Calculated properties

With DFT (LDA), we obtain for the (001) surface of ZrB12 [Fm-3m] (3.7 Å film) an electron work function of 6.10 eV.